formula & theory & remark & reaction enthalpy at 298 K [eV] \\
\hline
W(C₆H₆)₂/HCOOH process for W, W(C₆H₆)₂(g) + 12 HCOOH(g) → W(s) + 24 CO(g) + 18 H₂(g) & ωB97M(2) with measured sublimation enthalpies & the same calculation in ωB97M-V missed its lab check & 16.49 \\